First-principles data

| crystal | theory | energy difference ΔE with respect to the starting configuration [eV] |
|---|---|---|
| Si: the Si(001) surface with 1 Ge, 4 O and 1 H added, and 1 Si removed, structure b8ce52 | r²SCAN | -5.68 |